Computed values

When L12 Al3Zr(111) roughened by 0.5 monolayer of its own atoms on random lattice sites (mean of 2 samples, 116 Å² surface cell) is calculated with PBEsol + Boltzmann transport (remark: the same calculation in r2SCAN missed its lab check on pure metals; a wider cell would probably scatter more), the 1 - p (0 for a specular surface) is 0.619 and the dρ/d(1/t) per surface in the thick-film limit is 10.66 μΩ cm nm.
We ran PBEsol + Boltzmann transport on fcc Ir(100) roughened by a half-monolayer strip of its own atoms between two straight steps (steps about 13.6 Å apart, 74 Å² surface cell) (remark: the same calculation in r2SCAN missed its lab check) and found that its 1 - p (0 for a specular surface) is 0.551, its direction-averaged (ρ − ρ_bulk)·d per surface of a thick film is 4.04 μΩ cm nm, its excess resistivity–thickness product per surface in the thick-film limit, with current along the [011] step edges is 3.18 μΩ cm nm and its product of film thickness and extra resistivity from each surface of a thick film, in the [01-1] direction across the step edges is 4.89 μΩ cm nm.